Computed values

Compound; System; Theory; Remark; Result
Ne + K system (two neutral atoms in free space); pair energy minus the sum of the isolated-atom energies, lowest state found; scalar-relativistic CCSD(T); not checked against measurements; "V(r = 2.6 Å) 0.151 eV; V(r = 2.8 Å) 0.098 eV; V(r = 3 Å) 0.070 eV"
Cl-covered W(110) (3.5 Cl atoms per nm² on the terrace); etch step *WCl4 + *Cl → WCl5(g) (the W is an adatom, and takes Cl from the terrace), 1.13 nm^2 surface supercell; r2SCAN+rVV10; "not checked against measurements; the open-shell product is less sure"; "net reaction energy after product desorption 6.87 eV; product desorption energy 6.01 eV; desorption energy of the gas-phase product from its most stable adsorbed configuration found 6.06 eV"